At the r²SCAN level, AgNb (P4/nmm, no. 129) (-1% biaxial strain in the (001) plane) shows a lattice constant a of 3.388 Å, a lattice constant c of 6.183 Å, a density of 9.395 g/cm³, a mean distance to the nearest neighbour of 2.778 Å, a shortest distance from Ag to its first shell of neighbours of 2.803 Å and a longest distance from Ag to its first shell of neighbours of 3.388 Å.

According to PBE, Ni$_3$PdFe$_3$Mn (P4mm, no. 99) (+0.5% uniaxial strain along [110]) has a lattice constant a of 2.624 Å, a lattice constant c of 14.24 Å, a density of 8.557 g/cm³, a mean distance to the nearest neighbour of 2.531 Å, a shortest distance from Pd to its first shell of neighbours of 2.624 Å and a longest distance from Pd to its first shell of neighbours of 2.741 Å.

At the PBEsol level, Al$_3$LaC$_3$ (P6$_3$/mmc, no. 194) (at 9 GPa) shows a lattice constant a of 3.407 Å, a lattice constant c of 17.53 Å, a density of 4.822 g/cm³, a mean distance to the nearest neighbour of 2.093 Å, a shortest distance from C to its first shell of neighbours of 1.965 Å and a longest distance from C to its first shell of neighbours of 2.072 Å.

At the PBE level, WHfO$_4$ (Pc, no. 7) (-0.8% biaxial strain in the (010) plane) shows a lattice constant a of 5.022 Å, a lattice constant b of 5.108 Å, a lattice constant c of 5.289 Å, a density of 10.68 g/cm³, a mean distance to the nearest neighbour of 2.056 Å and a shortest distance from Hf to its first shell of neighbours of 2.054 Å.

At the PBE level, Ta$_2$NbTi$_2$C$_5$ (R3m, no. 160) (-0.5% biaxial strain in the (10-10) plane) shows a lattice constant a of 3.136 Å, a lattice constant c of 38.08 Å, a density of 9.414 g/cm³, a mean distance to the nearest neighbour of 2.199 Å, a shortest distance from Ti to its first shell of neighbours of 2.173 Å and a longest distance from Ti to its first shell of neighbours of 2.210 Å.

At the PBE+D3(BJ) level, Al$_2$GaBN$_4$ (Cm, no. 8) shows a lattice constant a of 10.53 Å, a lattice constant b of 2.816 Å, a lattice constant c of 5.107 Å, a density of 4.184 g/cm³, a mean distance to the nearest neighbour of 1.748 Å and a β of the conventional cell of 93.33 °.

At the PBE level, alpha-MoSi2 (I4/mmm) (+1.5% biaxial strain in the (110) plane) shows a lattice constant a of 3.232 Å, a lattice constant c of 7.987 Å, a density of 6.057 g/cm³, a mean distance to the nearest neighbour of 2.616 Å, a shortest distance from Mo to its first shell of neighbours of 2.616 Å and a longest distance from Mo to its first shell of neighbours of 2.681 Å. When unstrained MoSi2 (tetragonal, I4/mmm) is measured, a = 3.2, c = 7.8 Å and the density is 6.24 g/cm³ (X-ray density).

At the PBE+U level, Fe$_4$Y$_2$Sr$_6$O$_{15}$ (C2, no. 5) shows a lattice constant a of 17.85 Å, a lattice constant b of 5.904 Å, a lattice constant c of 7.983 Å and a β of the conventional cell of 90.60 °.